Calculated properties

Formula	Space group	Case	Method	Remark	Result
V<sub>2</sub>ZrCaO<sub>8</sub>	I-4m2	-	r2SCAN meta-GGA	-	low-frequency dielectric constant 15.5
chalcopyrite copper aluminum diselenide	I-42d	-	an optimally tuned hybrid (PBE-based)	-	tuned short-range exact-exchange mixing parameter 27.3 %; mean-square spread of the Wannier orbital chosen for optimal tuning 3.36 Å²
IrCo	P-6m2	-	r2SCAN meta-GGA	-	net spin moment 1.30 μB/atom
CuCaAs<sub>2</sub>	Pnma	-	linear response in r2SCAN	-	λ<sub>ep</sub> 0.55
In<sub>2</sub>MgCu<sub>2</sub>S<sub>5</sub>	Cm	-	r2SCAN meta-GGA	-	density ρ 4.18 g/cc; formation energy ΔE<sub>cp</sub> relative to the most competing phases 23 meV atom⁻¹; crystal binding energy relative to isolated atoms 3.73 eV per atom
Pb<sub>4</sub>Tm<sub>10</sub>C<sub>3</sub>	I4/mmm	-	r2SCAN meta-GGA	-	formation energy per atom -0.75 eV per atom
Mo<sub>3</sub>N<sub>2</sub>(10-11)	R-3m	-	r2SCAN meta-GGA	-	workfunction 4.50 eV
InZn<sub>2</sub>AgS<sub>4</sub>	I-42m	-	HSE06 hybrid DFT	-	largest principal value of the lattice thermal conductivity tensor at 300 K (HSE06, phonon BTE) 5.03 W m-1 K-1
AlAc<sub>3</sub>Se<sub>6</sub>	Cmc2<sub>1</sub>	-	DD-r2SCANH with spin-orbit coupling	-	calculated VBM–CBM gap 3.36 eV
AgAuO2	P21/c	temperature: 300, mass of: O, mass: 64.0	Boltzmann equation in r2SCAN, with O's mass set to 64	-	wave-like tunneling fraction of the lattice thermal conductivity at 300 K from the Boltzmann transport equation in r2SCAN with the mass of one element altered 3.46 %; Γ<sub>4ph</sub>/Γ<sub>total</sub> of heat-carrying phonons at 300 K (r2SCAN, BTE, mass of one element changed) 19.1 %; κ-weighted median phonon MFP at 300 K with mass substitution on one element (Boltzmann transport, r2SCAN meta-GGA) 10.4 nm; κ<sub>ph</sub>,a (300 K, r2SCAN BTE, modified mass for one atomic species) 4.72 W m-1 K-1; κ<sub>l</sub>,b (300 K, BTE, r2SCAN, mass substitution on one element) 3.91 W m-1 K-1; r²SCAN Boltzmann transport lattice thermal conductivity κ<sub>lat</sub> along c at 300 K with an artificial mass for one element 5.60 W m-1 K-1
AgScO2	P63/mmc	-	r2SCAN meta-GGA	-	modulus of elasticity in shear 40 GPa; Young's modulus 108 GPa
Sr<sub>2</sub>SiO<sub>4</sub> (strontium orthosilicate)	Cmc2<sub>1</sub>	(001) face	r2SCAN meta-GGA	perhaps lowered by a distortion	surface formation energy 0.44 J m-2
MgZnS2	Pna21	-	r2SCAN+rVV10	-	minimum directional electron effective mass 0.24 m0; largest principal value of the conduction-band effective mass tensor 0.26 m0; vertical energy gap from the conduction band edge to the next band up 0.96 eV; smallest vertical gap to the next band up among states near the conduction band edge 0.87 eV; energy of the lowest opposite-spin conduction state above the conduction band minimum 0.00 eV; effective hole mass m<sub>h</sub>* along the direction of smallest mass 1.45 m0
ErSc(BO3)2	R-3	-	r2SCAN meta-GGA	4f moments left out	net spin moment 0.00 μB/atom
Dy<sub>3</sub>Sm<sub>2</sub>Ge<sub>4</sub>	P2<sub>1</sub>/c	-	r2SCAN meta-GGA	-	bulk modulus B 76 GPa
SnAu<sub>2</sub>Pd<sub>5</sub>	I4/mmm	-	r2SCAN+rVV10	-	bulk modulus B 179 GPa
ordered Sn<sub>0.75</sub>Ge<sub>0.25</sub>Te(11-20)	R3m	-	r2SCAN+rVV10	-	surface formation energy 0.40 J m-2
Y12Ni6In	Im-3	(110) surface	r2SCAN meta-GGA	-	surface formation energy 1.19 J m-2
ZnLi<sub>2</sub>SiS<sub>4</sub>	I-4	-	r2SCAN+rVV10	-	volume 19.1 Å³ per atom
In5SnAs3Te	P1	(010) surface	r2SCAN+rVV10	-	surface formation energy 0.69 J m-2
Y2Pt8B	Amm2	-	r2SCAN, harmonic	-	highest r2SCAN phonon frequency 647 cm⁻¹; softest cell-doubling zone-boundary phonon in r2SCAN (imaginary frequencies given as negative) 24 cm⁻¹; edge wavenumber ratio ν<sub>high</sub>/ν<sub>low</sub> for the first gap in the r2SCAN lattice vibration spectrum (1 in the absence of a gap) 2.12; 1D u<sub>rms</sub>(Pt) at 0 K (r2SCAN) 0.03115 Å; Pt-sublattice mean force constant at the r2SCAN level 202 N/m; 1D u<sub>rms</sub>(Pt) at 298 K (r2SCAN) 0.081 Å
Th<sub>2</sub>N<sub>2</sub>Te	I4/mmm	-	HSE06 hybrid DFT	-	calculated min. direct gap 2.32 eV
Ir<sub>2</sub>Co<sub>5</sub>	C2/m	-	r2SCAN meta-GGA	-	density ρ 13.25 g/cc; formation energy ΔE<sub>cp</sub> relative to the most competing phases 36 meV atom⁻¹; crystal binding energy relative to isolated atoms 5.38 eV per atom; D(E<sub>F</sub>) 0.76 per eV per atom
HgAg<sub>2</sub>GeSe<sub>3</sub>S	Cm	-	r2SCAN+rVV10	-	volume 24.9 Å³ per atom